manganese dichloride in C2/m, #12, +4.5% shear strain between [010] and [100] | r²SCAN | magnetic moment per atom 0.00 μB/atom